r²SCAN gives a neutral In<sub>Hf</sub> center (site 2 of 2) in Hf<sub>2</sub>InTe<sub>4</sub> in P2/m (periodic cell with 28 atoms) an electronic density of states near the Fermi level (within about 0.4 eV) of 0.315 states/eV per atom.

DD-RSH-CAM predicts that a neutral Mo<sub>W</sub> center in WMo<sub>2</sub>Se<sub>2</sub>Te<sub>4</sub> in P-6m2 (periodic cell with 36 atoms) has a computed largest spacing between adjacent energy levels near the Fermi level of 0.732 eV and a computed energy gap between occupied and unoccupied states of 0.732 eV.